DFT results

compound, symmetry, theory, remark, electron band mass [mₑ]
hexagonal RbBeSb, P-6m2, MN12-L, -, 0.28
trigonal MgZn2S2Te, P3m1, PBEsol, -, 0.15
monoclinic K2LiF3, C2/c, LDA, -, 0.59
rhombohedral NaYIn2I6, R3, mTASK, doubtful, 1.93
Ga2Te2S3, C2/m, MGGAC, doubtful, 0.38
rhombohedral SnHfO3, R3m, revTPSS, -, 0.38
trigonal KNaPH, P3m1, r2SCAN, -, 0.31
trigonal Ge2IBr3, P-3m1, r2SCAN+rVV10, -, 0.36
trigonal BaTaNbF6, P312, LDA, -, 0.31
monoclinic Pb4SnTe5, C2/m, LDA, doubtful, 0.11
tetragonal Rb2PoBr6, I4/m, LDA, -, 0.51
cubic NaZnIrH6, F-43m, r2SCAN, -, 0.65
rhombohedral FrKCl2, R-3m, vdW-DF2, -, 0.39
Cd2AgAlTe4, I-42m, MVS, -, 0.19
monoclinic InGa4P4Sb, Cm, PBEsol, -, 0.07
tetragonal Sr4CaTe5, I4/mmm, PBEsol, doubtful, 0.33
monoclinic SrTa2SO5, Cm, r2SCAN, doubtful, 1.99
orthorhombic In2Al3As3Sb2, Imm2, vdW-DF-cx, -, 0.05
rhombohedral MgGeS2, R-3m, r2SCAN, doubtful, 0.30
KLiMgO2, C2/m, r2SCAN, -, 0.46
LaGaSe2, Pmn21, HISS, doubtful, 2.09
rhombohedral Mg5S2Se2Te, R3m, HSE06, -, 0.24
orthorhombic MgPb3S2Se2, Pmm2, vdW-DF2, -, 0.17
rhombohedral LuZnPO, R-3m, r2SCAN, -, 0.34
TlCaRhI6, P312, r2SCAN, -, 0.82
BaMg3Te4, P4/mmm, TASK, -, 0.27
monoclinic Al3PAsSb, Cm, HLE17, doubtful, 0.43
MgHgSiGeP4, I-4, r2SCAN, doubtful, 0.27
monoclinic Mg2Si2PSb2As, C2, LDA, -, 0.17
orthorhombic Cs2PdTe2, Immm, r2SCAN, -, 0.65
rhombohedral Ba2SrV2O8, R-3m, AM05, -, 1.89
AlGa3Te6, P1, LMBJ, doubtful, 0.32